Crystal  Space group  Method  Result
Hf3NiPt2GaAl2  Amm2  DFT-r2SCAN  L* (CIELAB colour) 78; CIE 1976 a* coordinate 1; CIE 1976 b* coordinate 3; metric chroma C*_ab 3
TlCs2AsBr6  Fm-3m, #225  r2SCAN+rVV10  atomic volume 36.6 A^3/atom
Cu3Ca2Si  Cm, #8  DFT-r2SCAN  ε_2 at 3 eV excluding the intraband (Drude) term 9.0; ε_2 at 5 eV excluding the intraband (Drude) term 5.5
Pb4Sn2Ta2O13  Imm2  r2SCAN shifted to the HSE06 gap  n (E ∥ a, λ = 589 nm) 2.39; real part of the refractive index for E ∥ b at 589 nm 2.35; RI at 589 nm (along c) 2.36
C8H5MnO3  P21/c, #14  r2SCAN+rVV10  number of electrons in occupied 2p states per O atom 4.4; normalized first moment of the occupied O 2p projected density of states about the VBM -5.77 eV
C15 Ni2Hf  Fd-3m, #227  DFT-r2SCAN  wavelength at the reflectance minimum 430 nm; reflectance at the dip 51 %
Cu9Mn3Dy2P7  P-6, #174  DFT-r2SCAN  number of electrons in occupied 5d states per Dy atom 2.4; number of electrons in occupied 3d states per Mn atom 5.6; normalized first moment of the occupied Mn 3d projected density of states about E_F -3.57 eV; number of electrons in occupied 3d states per Cu atom 9.7; normalized first moment of the occupied Cu 3d projected density of states about E_F -4.00 eV; number of electrons in occupied 3p states per P atom 4.3
SnZr6N  R-3, #148  DFT-r2SCAN  L* (CIELAB colour) 77; CIE 1976 a* coordinate 0.00; CIE 1976 b* coordinate 2; metric chroma C*_ab 2
AlFe8Ti3  R3m, #160  DFT-r2SCAN  D(E_F) 0.59 per eV per atom
AlFeTi  Pnma, #62  DFT-r2SCAN  T_MF 809 K; Curie–Weiss temperature 809 K; spin wave (SW) bandwidth W_SW 350 meV
Fe3Al2Si  P-3m1  DFT-r2SCAN  reflectance at 450 nm 39 %; reflectance at 550 nm 46 %; reflectance at 633 nm 51 %; reflectance at 650 nm 51 %
Sn2Au7Ag3  P2/m, #10  DFT-r2SCAN  average interband ε₂ between 800 and 2500 nm 44
Pt3HgNa4O8  C2/m, #12  DFT-r2SCAN  average partial charge on sodium by Bader partitioning 0.88 e; average partial charge on mercury by Bader partitioning 0.87 e; average partial charge on platinum by Bader partitioning 1.29 e; average partial charge on oxygen by Bader partitioning -1.03 e
Zn6Au5Pd  Immm, #71  DFT-r2SCAN  D(E_F) 0.24 per eV per atom
C10H10N2O8  P-1  r2SCAN+rVV10  electron effective mass along a 2.1 m₀; effective electron mass at 7° to the b* axis 27 m₀
GaIn2F5  I4mm, #107  r2SCAN+rVV10 shifted to the HSE06 gap  refractive index extrapolated to infinite wavelength 1.81; optical dielectric constant 3.26; index of refraction at 589 nm 1.89; long-wavelength birefringence 0.064; Δn at 589 nm 0.088; reciprocal dispersive power 13
MgSr2AsP  Cmc21, #36  r2SCAN+rVV10  number of electrons in occupied 4s states per As atom 1.8; normalized first moment of the occupied As 4s projected density of states about the VBM -9.49 eV; number of electrons in occupied 4p states per As atom 5.0; normalized first moment of the occupied As 4p projected density of states about the VBM -1.34 eV; number of electrons in occupied 3p states per P atom 5.0; normalized first moment of the occupied P 3p projected density of states about the VBM -1.55 eV
ScCo3B  Pm-3m  DFT-r2SCAN  magnitude of the Co quadrupole coupling constant 74.4 MHz; highest NQR transition frequency for Co 15.9 MHz; electric field gradient V_zz at B 0.05 ×10²¹ V/m²; electric field gradient asymmetry η at the boron nucleus 0.00; magnitude of the B quadrupole coupling constant 0.049 MHz; highest NQR transition frequency for B 0.024 MHz
Pd2LaO4  I41/a, #88  DFT-HSE06  calculated bandgap E_g for a single spin orientation 3.00 eV
Cr3Mn2LiO8  R3m, #160  r2SCAN+U  electron effective mass m_n* (density of states) 1.6 m₀; 300 K effective density of conduction-band states N_C 5.3e+19 per cm³; energy offset of the next same-spin conduction band 0.52 eV; energy of the opposite-spin conduction band minimum above the CBM 0.93 eV; effective mass of holes 3.1 m₀; valence band DOS mass 4.1 m₀
Al2Pd4ZrHf  P-6m2, #187  DFT-r2SCAN  number of electrons in occupied 5d states per Hf atom 2.7; normalized first moment of the occupied Hf 5d projected density of states about E_F -2.61 eV; number of electrons in occupied 4d states per Zr atom 2.8; normalized first moment of the occupied Zr 4d projected density of states about E_F -2.38 eV; number of electrons in occupied 4d states per Pd atom 9.2; normalized first moment of the occupied Pd 4d projected density of states about E_F -3.86 eV
VLaBa2O6  Fm-3m, #225  DFT-r2SCAN  B_0 138 GPa
(C3H6O)(Br2)  C2/c, #15  r2SCAN+rVV10  number of electrons in occupied 2p states per C atom 2.8; normalized first moment of the occupied C 2p projected density of states about the VBM -4.63 eV; number of electrons in occupied 1s states per H atom 0.6; normalized first moment of the occupied H 1s projected density of states about the VBM -4.40 eV; number of electrons in occupied 2p states per O atom 4.5; normalized first moment of the occupied O 2p projected density of states about the VBM -3.63 eV
C7H9CuMo3N5O10  P21/m, #11  r2SCAN+rVV10  hole effective mass along the b axis 2.0 m₀; m_h* along a 21 m₀
PdEuSi  P213, #198  DFT-r2SCAN  Drude plasma frequency 2.04 eV; RMS Fermi velocity 2.92 ×10⁵ m/s; resistivity–mean free path product (ρλ) 41.1 ×10⁻¹⁶ Ω m²; degree of spin polarization of the current -44 %
CoZnSr2O2Se2  P3m1, #156  DFT-r2SCAN  bulk/shear modulus ratio 2.03; longitudinal elastic wave velocity (v_l) 4.58 km/s; transverse wave speed c_T 2.50 km/s; v_m 2.78 km/s; characteristic Debye temperature Θ 304 K; glass limit of κ_lat 0.71 W/(m·K)
GaYSrS4  P21/m, #11  r2SCAN shifted to the HSE06 gap  photon energy hν at the 1 per micron onset of direct absorption 3.76 eV; calculated absorption onset energy minus bandgap 1.17 eV; photon energy hν at the 10 per micron onset of direct absorption 4.21 eV; α_direct at λ = 589 nm 0.00 per μm; ideal solar cell efficiency for a 0.5 μm thick absorber with direct absorption only 0.8 %
Ca2WO5  C2  DFT-r2SCAN  shear modulus G 31.4 GPa; Young's modulus 83.8 GPa; transverse contraction ratio 0.34; ρ 4.75 g/cc; inverse volume compressibility 82.1 GPa; universal anisotropy index A^U 2.0
TaCrAlC  P63mc  DFT-r2SCAN  Drude plasma frequency 1.96 eV; RMS Fermi velocity 2.43 ×10⁵ m/s; resistivity–mean free path product (ρλ) 34.0 ×10⁻¹⁶ Ω m²; lowest plasma frequency ω_p 1.43 eV; highest plasma frequency ω_p in any direction 2.18 eV; ρ_0λ along the best axis 29.0 ×10⁻¹⁶ Ω m²
InMnYS3  Cmcm, #63  DFT-r2SCAN  first-order pressure coefficient of the electronic gap -95.2 meV/GPa; calculated dE_g/d ln V 2.48 eV; calculated dE_g^dir/d ln V 2.06 eV; volume scaling exponent of the magnetic moment 0.04; inverse volume compressibility 26.0 GPa
Rh3MoTi4  I4/mmm, #139  DFT-r2SCAN  small-sphere absorption in water over the 400–700 nm range 9.1 μm²/μm³; small-sphere absorption in water over the 700–1350 nm range 3.7 μm²/μm³
Y2S3  P21/m, #11  DFT-r2SCAN  minimum yttrium–sulfur bond distance d_min 2.66 Å